Task: estimate the hybrid DFT (HSE06) result for a beryllium substitutional on hafnium in monoclinic hafnium(IV) oxide (space group P2₁/c) (charge -1, spin 1/2, about C1 symmetry, nucleus: Hf with 7 O at 2.03 to 2.20 Å, 2.19 Å from the atom with the most spin) (remark: this charge is never the stable one).
Answer: net spin on the atom (in its Voronoi cell) -0.013 electrons, net s spin on the atom (in its PAW sphere) -0.001 electrons, net p spin on the atom (in its PAW sphere) -0.001 electrons and net d spin on the atom (in its PAW sphere) -0.013 electrons

Task: estimate the r2SCAN on HSE06 geometries result for a fluorine substitutional on carbon neighboring a vanadium substitutional on silicon in 4H-carborundum (4H polytype, charge 0, spin 1, on the hexagonal site of Si and the quasi-cubic site of C, about Cs symmetry, nucleus: V with 1 F at 1.95 Å and 3 C at 1.99 to 2.01 Å, part of the defect and with the most spin).
Answer: net spin on the atom (in its Voronoi cell) 1.806 electrons

Task: estimate the r2SCAN on HSE06 geometries result for Cl on O's site next to La on Al's site in alpha-Al2O3 (space group R-3c) (charge 0, spin 1/2, about C1 symmetry, nucleus: La with 8 O at 2.16 to 2.81 Å and 1 Cl at 2.61 Å, part of the defect and with the most spin) (remark: this charge is never the stable one).
Answer: net spin on the atom (in its Voronoi cell) 0.322 electrons

Task: estimate the PBEsol on HSE06 geometries result for a nitrogen substitutional on oxygen neighboring a nitrogen substitutional on oxygen in zircon-type hafnium(IV) silicate (charge -1, spin 1/2, about C1 symmetry, nucleus: Hf with 7 O at 2.10 to 2.34 Å and 1 N at 2.19 Å, 4.74 Å from the atom with the most spin) (remark: this charge is never the stable one).
Answer: net spin on the atom (in its Voronoi cell) 0.013 electrons

Task: estimate the hybrid DFT (HSE06) result for an aluminum substitutional on lanthanum neighboring an oxygen vacancy defect in hexagonal lanthanum sesquioxide (charge -1, spin 1/2, on the O site with 4 La at a mean 2.39 Å, about Cs symmetry, nucleus: La with 7 O at 2.36 to 2.83 Å, 3.79 Å from the atom with the most spin, mean of 2 alike).
Answer: net spin on the atom (in its Voronoi cell) 0.026 electrons, net p spin on the atom (in its PAW sphere) 0.001 electrons, net d spin on the atom (in its PAW sphere) 0.009 electrons and net f spin on the atom (in its PAW sphere) 0.004 electrons

Task: estimate the r2SCAN on HSE06 geometries result for B on Si's site next to interstitial Na in alpha-quartz SiO2 (space group P3221) (charge +1, spin 1/2, about C1 symmetry, nucleus: Si with 4 O at 1.59 to 1.67 Å, 1.67 Å from the atom with the most spin) (remark: not fully relaxed).
Answer: net spin on the atom (in its Voronoi cell) -0.010 electrons

Q: What does hybrid DFT (HSE06) give for substitutional gold neighboring substitutional antimony in elemental silicon-I (charge 0, spin 1, about C3v symmetry, nucleus: Si with 3 Si at 2.33 to 2.35 Å and 1 Sb at 2.53 Å, 4.17 Å from the atom with the most spin, mean of 3 alike) (remark: the ground state is unsure)?
A: The net spin on the atom (in its Voronoi cell) is 0.016 electrons and the net p spin on the atom (in its PAW sphere) is 0.007 electrons.

Task: estimate the PBEsol on HSE06 geometries result for a gallium substitutional on zirconium neighboring an oxygen vacancy defect in baddeleyite (zirconium(IV) oxide) (charge -2, spin 1/2, on the O site with 3 Zr at a mean 2.09 Å, about C1 symmetry, nucleus: Zr with 7 O at 2.09 to 2.27 Å, 3.36 Å from the atom with the most spin).
Answer: net spin on the atom (in its Voronoi cell) 0.092 electrons

Task: estimate the PBEsol on HSE06 geometries result for substitutional aluminum neighboring substitutional sulfur in diamond-cubic germanium (at the measured lattice, charge 0, spin 1/2, about C3v symmetry, nucleus: Ge with 4 Ge at 2.45 to 2.46 Å, 2.45 Å from the atom with the most spin, mean of 6 alike) (remark: the cell is far too small for this state; sensitive to the k-mesh).
Answer: net spin on the atom (in its Voronoi cell) 0.013 electrons

Q: What does r2SCAN on HSE06 geometries give for a phosphorus vacancy defect neighboring hydrogen in an interstitial position in zinc blende gallium monophosphide (charge -1, spin 1/2, about Cs symmetry, nucleus: Ga with 4 P at 2.35 to 2.37 Å, 3.97 Å from the atom with the most spin)?
A: The net spin on the atom (in its Voronoi cell) is 0.029 electrons.

Q: What does hybrid DFT (HSE06) give for Hf on C's site in C (space group Fd-3m) (charge +1, spin 1/2, about Cs symmetry, nucleus: Hf with 12 C at 1.89 to 2.66 Å, part of the defect, 1.89 Å from the atom with the most spin)?
A: The net spin on the atom (in its Voronoi cell) is 0.133 electrons, the net s spin on the atom (in its PAW sphere) is -0.001 electrons, the net p spin on the atom (in its PAW sphere) is 0.018 electrons and the net d spin on the atom (in its PAW sphere) is 0.170 electrons.

Task: estimate the PBEsol on HSE06 geometries result for an iron substitutional on silicon in zinc blende SiGe (space group F-43m) (an ordered alloy, charge -2, spin 2, about Td symmetry, nucleus: Si with 4 Ge at 2.39 to 2.41 Å, 7.87 Å from the atom with the most spin, mean of 12 alike) (remark: a mean over unlike nuclei or directions).
Answer: net spin on the atom (in its Voronoi cell) 0.008 electrons

Task: estimate the PBEsol on HSE06 geometries result for a tungsten substitutional on hafnium neighboring hydrogen in an interstitial position in hafnium zirconate (HfZrO₄) (space group Pc) (polar orthorhombic phase, Hf and Zr in alternate (001) planes, charge -1, spin 1, about C1 symmetry, nucleus: W with 1 H at 1.70 Å and 6 O at 2.05 to 2.20 Å, part of the defect and with the most spin).
Answer: net spin on the atom (in its Voronoi cell) 1.308 electrons

Task: estimate the r2SCAN on HSE06 geometries result for F on N's site next to Mn on Ga's site in wurtzite GaN (space group P63mc) (charge +1, spin 5/2, about Cs symmetry, nucleus: Mn with 3 N at 2.02 to 2.03 Å and 1 F at 2.29 Å, part of the defect and with the most spin).
Answer: net spin on the atom (in its Voronoi cell) 4.508 electrons

Task: estimate the DD-PBE0 on HSE06 geometries result for a hafnium substitutional on gallium in cubic gallium monoarsenide (charge 0, spin 1/2, about D2 symmetry, nucleus: Ga with 4 As at 2.45 to 2.46 Å, 4.04 Å from the atom with the most spin, mean of 4 alike).
Answer: net spin on the atom (in its Voronoi cell) 0.011 electrons

Q: What does hybrid DFT (HSE06) give for a silver substitutional on titanium in rutile titanium(IV) oxide (charge 0, spin 1/2, about D2h symmetry, nucleus: Ti with 6 O at 1.92 to 2.02 Å, 2.97 Å from the atom with the most spin, mean of 2 alike) (remark: this charge is never the stable one)?
A: The net spin on the atom (in its Voronoi cell) is 0.008 electrons and the net d spin on the atom (in its PAW sphere) is 0.008 electrons.

Q: What does DD-PBE0 on HSE06 geometries give for an indium substitutional on tin neighboring an antimony substitutional on tin in rutile tin(IV) oxide (charge +1, spin 1/2, about Cs symmetry, nucleus: Sn with 6 O at 2.04 to 2.12 Å, 4.88 Å from the atom with the most spin, mean of 2 alike)?
A: The net spin on the atom (in its Voronoi cell) is 0.000 electrons.

Q: What does PBEsol on HSE06 geometries give for a cobalt substitutional on gallium in indium gallium zinc oxide (InGaZnO₄) (space group P2/m) (Ga and Zn ordered in rows, charge -1, spin 3/2, about Cs symmetry, nucleus: Ga with 5 O at 1.85 to 2.20 Å, 3.31 Å from the atom with the most spin, mean of 2 alike)?
A: The net spin on the atom (in its Voronoi cell) is 0.005 electrons.

Task: estimate the r2SCAN on HSE06 geometries result for a carbon substitutional on nitrogen neighboring a gallium substitutional on aluminum in wurtzite aluminium nitride (space group P6₃mc) (charge 0, spin 1/2, about C1 symmetry, nucleus: C with 1 Ga at 1.93 Å and 3 Al at 1.94 to 2.04 Å, part of the defect and with the most spin).
Answer: net spin on the atom (in its Voronoi cell) 0.599 electrons

Task: estimate the hybrid DFT (HSE06) result for a silver substitutional on silicon in beta-trisilicon tetranitride (charge 0, spin 3/2, about Cs symmetry, nucleus: Ag with 4 N at 1.97 to 2.05 Å, part of the defect, 1.97 Å from the atom with the most spin).
Answer: net spin on the atom (in its Voronoi cell) 0.721 electrons, net s spin on the atom (in its PAW sphere) -0.012 electrons, net p spin on the atom (in its PAW sphere) 0.033 electrons, net d spin on the atom (in its PAW sphere) 0.658 electrons and net f spin on the atom (in its PAW sphere) 0.004 electrons